Compound	Symmetry	Method	Mean electronic relative permittivity
Al3 As1 P2	Pmm2	PBE	8.580